DFT results

We ran LDA on HfSiC₂ (No. 8) and found that its shortest Hf nearest-neighbour distance is 2.092 Å and its d_max from Hf to its first coordination shell is 2.403 Å.